{"compound": "bare w-ZnO(10-10)", "system": "Cl atom (in Cl2Si; bonded to Si; one of 2 alike) of the adsorbed product of the step SiCl3* → SiCl2* + Cl* (earlier: Si2Cl6 dissociates at its bond to SiCl3; SiCl3 = trichlorosilyl), coverage 0.75 per nm²", "method": "HSE06 ΔSCF on r²SCAN+rVV10 geometries", "remark": "not checked against measurements; the product may have lower forms", "EB(Cl 2p3/2) − EB(Cl 2p3/2, Cl bonded to Si in Si2Cl6 gas) [eV]": -0.89}
{"compound": "clean Si(100)-p(2×2) surface with asymmetric dimers", "system": "Cl atom (in Cl3Mo; bonded to Mo, and to Si of the surface; one of 2 alike) of reacted MoCl5 (split into Cl3Mo (on Si) and 2 × Cl (on Si)), coverage 0.85 per nm²", "method": "r²SCAN ΔSCF on r²SCAN+rVV10 geometries", "remark": "not checked against measurements; other products may be lower", "EB(Cl 2p3/2) − EB(Cl 2p3/2, Cl bonded to H in HCl gas) [eV]": -3.38, "Cl 2p3/2 CLS in the initial-state approximation, relative to Cl bonded to H in isolated HCl molecules [eV]": 0.41, "screening contribution to the Cl 2p3/2 binding energy shift with respect to Cl bound to H in gaseous HCl [eV]": -3.79}
{"compound": "AlN(0001), with three F for every four top Al atoms", "system": "Cl atom (bonded to H, and to Al of the surface; donating an H bond to F) of intact adsorbed HCl, coverage 1.00 per nm²", "method": "r²SCAN ΔSCF on r²SCAN+rVV10 geometries", "remark": "not checked against measurements; the slab has an unscreened polarization field; at best metastable, as a reacted form is lower; a bond of the surface opens", "EB(Cl 2p3/2) − EB(Cl 2p3/2, Cl bonded to H in HCl gas) [eV]": -0.72, "Cl 2p3/2 CLS in the initial-state approximation, relative to Cl bonded to H in isolated HCl molecules [eV]": 1.41, "screening contribution to the Cl 2p3/2 binding energy shift with respect to Cl bound to H in gaseous HCl [eV]": -2.13}
{"compound": "clean Cu(111) surface", "system": "Cl atom (bonded to C, and to Cu of the surface) of intact adsorbed CH3Cl, coverage 1.14 per nm²", "method": "PBEsol ΔSCF on r²SCAN+rVV10 geometries", "remark": "not checked against measurements", "ΔBE(Cl 2p3/2) vs. Cl bonded to C in CH3Cl(g) (adsorbate-free surface work function Φ added) [eV]": -1.34}
{"compound": "clean Ru(0001) surface", "system": "Cl atom (bonded to Nb, and to Ru of the surface; one of 2 alike) of intact adsorbed NbCl5, coverage 0.99 per nm²", "method": "PBEsol ΔSCF on r²SCAN+rVV10 geometries", "remark": "not checked against measurements", "ΔEB(Cl 2p3/2) + Φ(adsorbate-free surface), relative to the average over 5 Cl bonded to Nb in gaseous NbCl5 [eV]": -1.80}
{"compound": "bare α-Al2O3(0001)", "system": "Cl atom (in BCl2; bonded to B, and to Al of the surface) of the adsorbed product of the step BCl3 → BCl2* + Cl*, coverage 0.73 per nm²", "method": "PBEsol ΔSCF on r²SCAN+rVV10 geometries", "remark": "not checked against measurements; the product may have lower forms", "EB(Cl 2p3/2) − EB(Cl 2p3/2, Cl bonded to B in BCl3 gas) [eV]": 0.06}
{"compound": "clean m-HfO2(-111)", "system": "Cl atom (in Cl2Si; bonded to Si, and to Hf of the surface) of the adsorbed product of the step SiCl3* → SiCl2* + Cl* (earlier: Si2Cl6 dissociates at its bond to SiCl3; SiCl3 = trichlorosilyl), coverage 0.76 per nm²", "method": "PBEsol ΔSCF on r²SCAN+rVV10 geometries", "remark": "not checked against measurements; the product may have lower forms", "EB(Cl 2p3/2) − EB(Cl 2p3/2, Cl bonded to Si in Si2Cl6 gas) [eV]": -1.02}
{"compound": "bare (010) surface of NiSi (space group Pnma, b < a and b < c)", "system": "Cl atom (bonded to Si of the surface; one of 2 alike) of intact adsorbed InCl3, coverage 0.89 per nm²", "method": "PBEsol ΔSCF on r²SCAN+rVV10 geometries", "remark": "not checked against measurements; the thin slab distorts; the surface is metastable, as it has a lower form; partly dissociated, with a bond stretched by over 18%; at best metastable, as a reacted form is lower", "ΔBE(Cl 2p3/2) vs. Cl bonded to In in InCl3(g) (adsorbate-free surface work function Φ added) [eV]": -2.32}
{"compound": "clean Ta(110) surface", "system": "Cl atom (bonded to 3 Ta of the surface; one of 5 alike) of reacted Si2Cl6 (split into ClSi (on Ta), 5 × Cl (on Ta) and Si (on Ta)), coverage 0.81 per nm²", "method": "PBEsol ΔSCF on r²SCAN+rVV10 geometries", "remark": "not checked against measurements; other products may be lower", "ΔBE(Cl 2p3/2) vs. Cl bonded to Si in Si2Cl6(g) (adsorbate-free surface work function Φ added) [eV]": -1.97}
{"compound": "hydroxyl-covered monoclinic ZrO2(-111) with a bridging OH density of 4.5 × 10¹⁴ cm⁻²", "system": "Cl atom (bonded to Mo, and to Zr of the surface; one of 2 alike) of intact adsorbed MoOCl4, coverage 0.75 per nm²", "method": "HSE06 ΔSCF on r²SCAN+rVV10 geometries", "remark": "not checked against measurements; a bond of the surface opens", "EB(Cl 2p3/2) − EB(Cl 2p3/2, Cl bonded to Mo in MoOCl4 gas) [eV]": -2.71}
{"compound": "bare θ-TaN(0001), ending in Ta", "system": "Cl atom (bonded to 3 Ta of the surface) of reacted MoO2Cl2 (split into ClMo (on Ta), 2 × O (on Ta) and Cl (on Ta)), coverage 1.12 per nm²", "method": "r²SCAN ΔSCF on r²SCAN+rVV10 geometries", "remark": "not checked against measurements; the surface is metastable, as it has a lower form; other products may be lower", "ΔBE(Cl 2p3/2) vs. Cl bonded to Mo in MoO2Cl2(g) (adsorbate-free surface work function Φ added) [eV]": -1.33, "Cl 2p3/2 BE shift, initial-state part (adsorbate-free surface WF added, reference: Cl bonded to Mo in gas-phase MoO2Cl2) [eV]": 1.22, "Cl 2p3/2 BE shift due to final-state effects, referenced to Cl bound to Mo in MoO2Cl2 vapor (WF of the adsorbate-free surface added to the BE) [eV]": -2.55}
{"compound": "pristine TiN (100) facet", "system": "Cl atom (bonded to Ti of the surface) of the adsorbed product of the step BCl3 → BCl2* + Cl*, coverage 0.86 per nm²", "method": "RPBE ΔSCF on r²SCAN+rVV10 geometries", "remark": "not checked against measurements; the product may have lower forms", "ΔBE(Cl 2p3/2) vs. Cl bonded to B in BCl3(g) (adsorbate-free surface work function Φ added) [eV]": -6.13}
{"compound": "hydroxylated bixbyite Y2O3(111), with 3.1 bridging OH per nm²", "system": "Cl atom (in ClMoO2; bonded to Mo, and to Y of the surface) of reacted MoO2Cl2 (split into ClMoO2 (on O and Y) and Cl (on Y)), coverage 0.52 per nm²", "method": "PBEsol ΔSCF on r²SCAN+rVV10 geometries", "remark": "not checked against measurements; other products may be lower", "EB(Cl 2p3/2) − EB(Cl 2p3/2, Cl bonded to Mo in MoO2Cl2 gas) [eV]": -3.92}
{"compound": "pristine GaN (10-10) facet", "system": "Cl atom (bonded to Si, and to Ga of the surface) of intact adsorbed SiMe3Cl, coverage 1.01 per nm²", "method": "PBEsol ΔSCF on r²SCAN+rVV10 geometries", "remark": "not checked against measurements; at best metastable, as a reacted form is lower", "Cl 2p3/2 XPS chemical shift from Cl bound to Si in gas-phase chlorotrimethylsilane (TMSCl) [eV]": 0.01}